## MoO2Cl adsorbed on Mo(110) precovered with 8.0 O per nm², 1.12 nm² cell
r2SCAN+rVV10//rev-vdW-DF2 results
remark: the same calculation in rev-vdW-DF2 missed its lab check on clean surfaces; the layer rearranges into a higher form than its reference, and a lower one may exist; an adsorbed state may be short-lived
change in adsorption energy relative to the clean surface (positive = weaker binding): 1.42 eV

## α-cristobalite SiO2(101) with 4.9 Q³ silanols/nm², O atom (in BCl3HHfO2; bonded to B and Hf; accepting an H bond from O) of the adsorbed product of the step B-O-H* + HfCl4 → B-O-HfCl3* + HCl (earlier: BCl3 binds at O-H and loses Cl as HCl, then H2O replaces the grafted group's Cl with OH, releasing HCl (twice)), adsorbed at a surface density of 0.61 × 10¹⁴ per cm²
r2SCAN ΔSCF on r2SCAN+rVV10 geometries results
remark: not checked against measurements; the product may have lower forms
ΔBE(O 1s) vs. gas-phase H2O (reference O bonded to 2 H): -2.71 eV
initial-state contribution to the O 1s core-level shift relative to O bonded to 2 H in gas-phase H2O: 0.20 eV
electronic relaxation part of the oxygen 1s XPS shift, referenced to O attached to 2 H in H2O vapour: -2.91 eV

## a-HfO2 with an OH site density of 6.7 sites/nm², pivalic acid adsorbed, lateral cell area: 1.19 nm²
ωB97M-V//r2SCAN+rVV10 results
remark: not checked against measurements; one patch of a glass that a learned potential made
molecular adsorption energy (negative if bound): -1.58 eV

## F_O defect in a-In-Ga-Zn-O with a cation ratio of In:Ga:Zn = 3:2:1, O site, originally CN = 3 with r(O–In) = 2.08, 2.13, 2.27 Å, EC − EF = 0, w.r.t. ½F2 and ½O2
HSE06 (relaxed in HSE06) results
remark: a learned potential made the glass; not checked against measurements; one site in one model
formation energy in charge state +1: -1.26 eV
formation energy in charge state -1: -0.45 eV

## β-Si3N4(0001) surface terminated with 6.0 F and 6.0 NH per nm², ligand transfer F* + SiCl4 → Cl* + SiFCl3, which hands Cl to a top Si atom (originally bonded to 3 N and 1 F), lateral cell area of 1.50 nm²
rev-vdW-DF2//r2SCAN+rVV10 results
remark: r2SCAN+rVV10 missed its lab check on barriers
energy barrier from the adsorbed state: 2.30 eV
ΔETS (relative to the separated reactants): 1.98 eV
reverse activation barrier relative to the adsorbed products: 2.20 eV
overall energy barrier, desorption included (largest energy rise from any state to any later state): 2.30 eV

## an isolated pair of neutral Cl and Ge atoms, lowest electronic state found
scalar-relativistic r2SCAN results
ε_HOMO(R = 1.8 Å): -3.68 eV
ε_HOMO(R = 2 Å): -4.10 eV

## gas-phase dissociative ionization e⁻ + Ga(EtCp)Me → Ga(EtCp) + CH3⁺ + 2 e⁻
PBE0-D3(BJ)//ωB97X-D3(BJ) results
remark: not checked against measurements
thermodynamic threshold energy at 0 K: 10.35 eV

## a-InGaZnO (In:Ga:Zn = 2:1:2), O atom (bonded to 2 In and 1 Zn at 1.89 to 2.12 Å), melt-quench model no. 1, without defects
LAK on r2SCAN geometries results
remark: such values missed their lab check; a learned potential made the glass
NQCC C_Q for ¹⁷O: 5.22 MHz

## Σ93 (825)[11-2] symmetric tilt grain boundary in fcc Rh
RPBE results
remark: not checked against measurements
W_sep: 3.05 J/m2

## substrate-free 1L 2H-WS2 with one Co adatom
dielectric-dependent range-separated hybrid r2SCAN results
equilibrium charge state at midgap: 1 e
most positive stable charge state: 1 e
lower end of the range of stable charges: -1 e

## NaCl-type Al0.67Sc0.33N with Y substituting 8.33% of the cations, no applied stress, one SQS realization with cell contents Al28Sc16Y4N48
DFT (LDA) results
remark: the same calculation in r2SCAN+rVV10 missed its lab check
energy relative to the wurtzite phase: 35.7 meV per formula unit

## PtSi (#62), (110) slab, outer planes as cut: Si/Si/Pt2/Si at depths of 0.0/0.4/1.0/1.5 Å, axes: 5.7 × 3.6 × 6.0 Å
rev-vdW-DF2 results
remark: not checked against measurements
work function Φ: 4.87 eV
measured: PtSi (Pnma): work function = 5.4 eV (300 K)